DFT results

1. hydroxylated wurtzite ZnO(0001) carrying 5.6 μ-OH per nm², after 5.5 HCl per nm² were adsorbed, reaction HCl(g) → HCl(surface, split or whole), 1.08 nm² slab cell: RPA@PBEsol//r2SCAN+rVV10 (remark: not checked against measurements; a rebuilt layer, which a real surface needn't reach; the polar slab has an unscreened field) avg. reaction energy, zero to current coverage -1.81 eV